Calculated properties

| compound | symmetry | system | functional | remark | average DOS within approximately ±0.2 eV of the Fermi level [states/eV per atom] |
|---|---|---|---|---|---|
| Sc4InSiC2 | No. 187 | on the lattice of Sc4InGeC2 | r2SCAN+SOC | - | 0.371 |
| Sc2Zr2CoNiZn2 | No. 107 | - | HSE | doubtful: the average over energy may be far from the value at the Fermi level itself, and can even change the other way | 0.532 |
| Si5C | No. 119 | - | PBEsol+D3(BJ) | - | 0.055 |
| Ca3AuN | No. 221 | - | optB88-vdW | - | 0.512 |